PBEsol gives ordered In0.5Al1.5O3 in Cm, #8 an electron effective mass of 0.32 m_e. SCAN predicts that ordered In0.2Ga0.8P in R3m, #160 (remark: doubtful: the result may have an error that comes from the set-up or the analysis) has an electron effective mass of 0.15 m_e. r²SCAN predicts that rutile-type NiF2 has an electron effective mass of 2.19 m_e. GLLB-SC gives ordered Ga0.75Al0.25N in P3m1, #156 (+1% biaxial (0001) strain at constant perpendicular cell length) an electron effective mass of 0.23 m_e.